As2 S1 Se1 Zr2 (Imm2)
functional: r²SCAN
interband part of Im ε(ω) at a photon energy of 0.5 eV: 21
interband part of Im ε(ω) at a photon energy of 0.75 eV: 12
interband part of Im ε(ω) at a photon energy of 1 eV: 8.8
interband part of Im ε(ω) at a photon energy of 1.25 eV: 8.2
interband part of Im ε(ω) at a photon energy of 1.5 eV: 9.8
interband part of Im ε(ω) at a photon energy of 2 eV: 16

Pd3PtB2 (Pm)
functional: r²SCAN
interband part of Im ε(ω) at a photon energy of 3 eV: 12
interband part of Im ε(ω) at a photon energy of 5 eV: 11

Ca1 La1 Pd4 Sn2 (P-6m2)
functional: r²SCAN
interband part of Im ε(ω) at a photon energy of 3 eV: 8.1
interband part of Im ε(ω) at a photon energy of 5 eV: 6.8

Rh2 Sc3 (P4/mmm)
functional: r²SCAN
interband part of Im ε(ω) at a photon energy of 3 eV: 7.5
interband part of Im ε(ω) at a photon energy of 5 eV: 10

In1 Nd1 Ni1 (P-62m)
functional: r²SCAN
interband part of Im ε(ω) at a photon energy of 0.5 eV: 53
interband part of Im ε(ω) at a photon energy of 0.75 eV: 35
interband part of Im ε(ω) at a photon energy of 1 eV: 29
interband part of Im ε(ω) at a photon energy of 1.25 eV: 23
interband part of Im ε(ω) at a photon energy of 1.5 eV: 22
interband part of Im ε(ω) at a photon energy of 2 eV: 25

Al4 Ba1 La1 (F-43m)
functional: r²SCAN
interband part of Im ε(ω) at a photon energy of 3 eV: 14
interband part of Im ε(ω) at a photon energy of 5 eV: 5.7

Ru5CuSi4 (P4/mmm)
functional: r²SCAN
interband part of Im ε(ω) at a photon energy of 0.5 eV: 30
interband part of Im ε(ω) at a photon energy of 0.75 eV: 14
interband part of Im ε(ω) at a photon energy of 1 eV: 18
interband part of Im ε(ω) at a photon energy of 1.25 eV: 13
interband part of Im ε(ω) at a photon energy of 1.5 eV: 30
interband part of Im ε(ω) at a photon energy of 2 eV: 13

UCo4Sn (F-43m)
functional: r²SCAN
interband part of Im ε(ω) at a photon energy of 0.5 eV: 31
interband part of Im ε(ω) at a photon energy of 0.75 eV: 42
interband part of Im ε(ω) at a photon energy of 1 eV: 42
interband part of Im ε(ω) at a photon energy of 1.25 eV: 41
interband part of Im ε(ω) at a photon energy of 1.5 eV: 39
interband part of Im ε(ω) at a photon energy of 2 eV: 31

K8SrTe6 (I-42m)
functional: r2SCAN+rVV10
interband part of Im ε(ω) at a photon energy of 0.5 eV: 1.1
interband part of Im ε(ω) at a photon energy of 0.75 eV: 0.43
interband part of Im ε(ω) at a photon energy of 1 eV: 0.11
interband part of Im ε(ω) at a photon energy of 1.25 eV: 0.04
interband part of Im ε(ω) at a photon energy of 1.5 eV: 0.02
interband part of Im ε(ω) at a photon energy of 2 eV: 0.01

Cu1 Ga2 Pd8 (Immm)
functional: r²SCAN
interband part of Im ε(ω) at a photon energy of 0.5 eV: 89
interband part of Im ε(ω) at a photon energy of 0.75 eV: 59
interband part of Im ε(ω) at a photon energy of 1 eV: 42
interband part of Im ε(ω) at a photon energy of 1.25 eV: 31
interband part of Im ε(ω) at a photon energy of 1.5 eV: 27
interband part of Im ε(ω) at a photon energy of 2 eV: 19

bcc Hg
functional: r²SCAN
interband part of Im ε(ω) at a photon energy of 0.5 eV: 0.00
interband part of Im ε(ω) at a photon energy of 0.75 eV: 0.00
interband part of Im ε(ω) at a photon energy of 1 eV: 0.00
interband part of Im ε(ω) at a photon energy of 1.25 eV: 0.11
interband part of Im ε(ω) at a photon energy of 1.5 eV: 9.7
interband part of Im ε(ω) at a photon energy of 2 eV: 28

N2 P3 Th4 (C2/m)
functional: r²SCAN
interband part of Im ε(ω) at a photon energy of 3 eV: 7.8
interband part of Im ε(ω) at a photon energy of 5 eV: 9.5

Ba2 Cu1 Ni1 P2 (P-6m2)
functional: r²SCAN
interband part of Im ε(ω) at a photon energy of 3 eV: 5.1
interband part of Im ε(ω) at a photon energy of 5 eV: 6.5

Co3 In2 Zn1 (P4/mmm)
functional: r²SCAN
interband part of Im ε(ω) at a photon energy of 3 eV: 13
interband part of Im ε(ω) at a photon energy of 5 eV: 12

Mg3 Ru1 (Pmmn)
functional: r²SCAN
interband part of Im ε(ω) at a photon energy of 3 eV: 17
interband part of Im ε(ω) at a photon energy of 5 eV: 4.3

Cu9 S8 (Fm-3m)
functional: r²SCAN
interband part of Im ε(ω) at a photon energy of 3 eV: 2.0
interband part of Im ε(ω) at a photon energy of 5 eV: 4.8